Calculated properties

wurtzite AlN in P63mc, S on N's site next to Zr on Al's site, charge +1, spin 1/2, about Cs symmetry, nucleus: Al with 3 N at 1.85 to 1.86 Å and 1 S at 2.20 Å, 3.75 Å from the atom with the most spin, mean of 2 alike by r2SCAN on HSE06 geometries (remark: the isotropic part lacks core polarization) → ²⁷Al isotropic hyperfine coupling constant 7.95 MHz, b(²⁷Al) = (A∥ − A_iso)/2 0.97 MHz